Simulation summary

| formula | system | theory | remark | frequency prefactor evaluated at 300 °C [s⁻¹] |
|---|---|---|---|---|
| Si out-diffusion at the Ru(10-11) surface | 1.5 Si atoms/nm², from its most stable site 2.15 to 4.3 Å deep to that on the surface | rev-vdW-DF2 | not checked against measurements; metastable, as a structure with a displaced host atom lies over 1 eV lower; only for the fall into a nearer minimum, so the whole way out may be far slower; the saddle leads to a state with a displaced host atom | 5.2e+12 |